Simulation summary

crystal & space group & system & functional & result \\
\hline
tetragonal ZnMgO$_2$ & P4/mmm & +3% uniaxial strain parallel to [110] & PET-MAD-S 1.6 (machine-learned potential) & cell volume per atom 9.6 Å3/atom \\
rhombohedral AlGa$_4$BN$_6$ & R3 & +2% uniaxial strain parallel to [0001] & r2SCAN & elastic strain energy 4.821 meV atom⁻¹; uniaxial stress (tension positive) 7.574 GPa \\